According to PET-OMAD-S+D3(BJ) (machine-learned potential), tetragonal ordered Hf₀.₂₅Zr₀.₇₅SiSe [I4mm, no. 107] has a volume of 17 Å³/atom.
At the GGA-PBE level, the (001) face of tetragonal MoO₂ (slab thickness = 8.0 Å) shows a surface energy of 1.2 J/m2.
At the SevenNet-0 (machine-learned potential) level, Hf substituting for Ti in TiSiO4 [C2] (1 in 6) shows a substitution energy of -0.7 eV.
At the rev-vdW-DF2 level, CoNiI4 [C2/m] shows a formation energy of -0.4 eV/atom.
In the lab, Ta (Im-3m) shows a mean surface energy of 2.5 J/m² (solid-vapor, at the melting point). According to r²SCAN, the (110) face of α-Ta (slab thickness = 18.8 Å) (remark: doubtful: it includes the strain energy of another functional's geometry) has a surface energy of 2.5 J/m2.
According to vdW-DF-C09, the (11-20) surface of PtTe [R-3m] (4.0 Å film) has a work function of 4.6 eV.
According to GGA-PBE, the (110) face of cubic AgCdSb [F4̄3m, no. 216] (slab thickness = 9.3 Å) has a work function of 4.3 eV.
According to DFT-LDA, substitutional W on the vanadium site (W(V)) in hexagonal SbVSe₄ [P6̄m2, no. 187] (1/4 substitution) (remark: doubtful: it includes the strain energy of another functional's geometry) has a substitution energy of 0.5 eV.
According to GGA-PBE, monoclinic H₂YGaO₄ [Pm, no. 6] has a mean electronic relative permittivity of 3.866 and a long-wavelength refractive index (mean over directions) of 1.966.
According to PBE+SOC, the (001) face of rock-salt InN [Fm3̄m, no. 225] (slab thickness = 9.4 Å) has a work function of 4.2 eV.
At the SevenNet-l3i5 (machine-learned potential) level, trigonal CrFeTe₂ [P3̄m1, no. 164] (remark: without LO-TO splitting) shows a highest zone-center phonon of 191 cm-1.
According to r²SCAN, a neutral Al vacancy in Cu3Al [Pmmn] (32-atom cell) has a density of states within about 0.4 eV of the Fermi level of 0.296 states/eV per atom.